Q: What does PET-OMAD-S (machine-learned potential) give for rhombohedral Pb3SeSn2Te4 [R3m, no. 160]?
A: The elastic stiffness c44 is 41.64 GPa, the VRH Poisson's ratio is 0.286, the aggregate compressional wave velocity VP is 3.022 km/s, the vt (polycrystal) is 1.655 km/s and the elastic-constant Debye temperature TD is 174.1 K.

Q: What does PET-OMAD-S (machine-learned potential) give for tetragonal Ti2ZnZr3 [P4/mmm, no. 123]?
A: The elastic stiffness c44 is 51.60 GPa, the VRH Poisson's ratio is 0.366, the aggregate compressional wave velocity VP is 4.520 km/s, the vt (polycrystal) is 2.075 km/s and the elastic-constant Debye temperature TD is 260.5 K.

Task: estimate the PET-OMAD-S (machine-learned potential) result for LaMg4Ge3 [P4/mmm].
Answer: elastic stiffness c44 23.70 GPa, VRH Poisson's ratio 0.292, aggregate compressional wave velocity VP 4.528 km/s, vt (polycrystal) 2.452 km/s and elastic-constant Debye temperature TD 292.0 K

Q: What does LDA give for rhombohedral Cd2S3TeZn2 [R3m, no. 160]?
A: The elastic stiffness c44 is 13.14 GPa, the VRH Poisson's ratio is 0.363, the aggregate compressional wave velocity VP is 4.167 km/s, the vt (polycrystal) is 1.930 km/s and the elastic-constant Debye temperature TD is 226.3 K.